DFT results

| crystal | case | method | remark | result |
|---|---|---|---|---|
| dissociation of adsorbed CN into C* and N* on Ir(100) | - | RPBE//rev-vdW-DF2 | - | reaction barrier measured from the adsorbed reactant 1.52 eV |
| GaP (110) surface, otherwise clean | reaction Cl* → Cl(g) (desorption of a radical) at a surface Ga atom, a neighbouring P bears nothing, 1.25 nm² cell | RPBE//r2SCAN+rVV10 | not checked against measurements | E_desorption 2.07 eV |